ωB97M-V//ωB97X-D3(BJ) predicts that the gas-phase dissociation ZrPh(OMe)3 → ZrPh(OMe)2 + OCH3 (remark: not checked against measurements) has an energy required to break the bond at T = 0 K of 5.04 eV.
PBEsol gives polar orthorhombic HfO<sub>2</sub> (space group 29) with cation-site Be at 3.12% and compensating O vacancies on 1.56% of the O sublattice ((001) film at +2% biaxial strain, one quasi-random Hf31BeO63 cell, uniform polarization reversal with oxygen crossing the cation planes, through Pbcm) (remark: the same calculation in r2SCAN+rVV10 missed its lab check; real films switch at far lower fields) an E<sub>c</sub>,int from the path's maximum slope, forward direction of 25.8 MV/cm and an intrinsic coercive field from max. dE/dP along the path, backward switching of 15.5 MV/cm.
LDA predicts that monoclinic (P21/c) ZrO2 with Be on 3.12% of the cation sites and compensating vacancies on 1.56% of the O sites (clamped to the polar phase's (001) plane at -2% biaxial strain, in its own lowest orientation, one quasi-random Zr31BeO63 cell) (remark: not checked against measurements) has a ΔE relative to the polar Pca2_1 film of -46.3 meV per formula unit.
r2SCAN+rVV10 with HSE06 band edges + a hydrogenic model with r2SCAN's band mass gives bismuth-site cadmium in Bi1 Sb1 Te3 (P2/m, no. 10) (an ordered alloy) (remark: an unsure finite-size correction; spin-orbit coupling matters here, and is left out; this method missed its lab check) an acceptor level (0/−) above E<sub>v</sub> of 0.00 eV and an acceptor level (0/−) below E<sub>c</sub> of 0.60 eV.
HSE06-D3(BJ)//r2SCAN+rVV10 gives the reaction O-ZnEt* + H2O2 → O-Zn(OEt)* + H2O (oxidant's insertion; following O-H* + ZnEt2 → O-ZnEt* + C2H6; the grafted Zn is bonded to one O and one OH of the surface) on wurtzite-phase ZnO(0001) ALD starting surface with 5.6 bridging hydroxyls (OH) per nm² (1.08 nm² cell) (remark: not checked against measurements; the polar slab has an unscreened field) an adsorption energy before reaction, E(adsorbed) − E(separated) of -1.47 eV.
r²SCAN predicts that hydrogen in an interstitial position next to an oxygen vacancy in ordered Hf<sub>0.5</sub>Zr<sub>0.5</sub>O<sub>2</sub> (Pc, no. 7) (on the O site with 1 Hf + 2 Zr neighbours at a mean 2.11 Å, net spin 0 μB at charge +1 and 1 μB at charge 0) (remark: one charge is never the lowest (negative U); such energies were too low in their lab check) has a vertical absorption energy for exciting an electron from the defect at charge 0 to the conduction band of 1.20 eV.
r2SCAN+rVV10 on rev-vdW-DF2 geometries gives an ordered monolayer of the carboxylic acid C12H24O2 (R-COOH → RCOO* + H*, R = undecyl, H* on a surface anion) on bare rutile SnO2(110) (3.11 molecules per nm², 2 per cell) (remark: this kind of calculation missed its lab check; sensitive to the slab's thickness; such changes were mostly too negative) a coating-induced work function change Δφ from the vacuum level shift under flat-band conditions of -1.80 eV.
ωB97X-D3(BJ) predicts that the transition state of the gas-phase ligand exchange MoHCp(CO)3 + AlCl3 → MoCpCl(CO)3 + AlHCl2 (singlet path) has a r_Mo–H (breaking bond) of 2.50 Å, a Mo–H Mayer BO (bond being broken) of 0.18, a r_Al–Cl (breaking bond) of 2.20 Å, an Al–Cl Mayer BO (bond being broken) of 0.79, an interatomic distance R(Mo-Cl) of the incipient bond of 2.90 Å and a Mayer bond order of the incipient Mo···Cl bond of 0.35.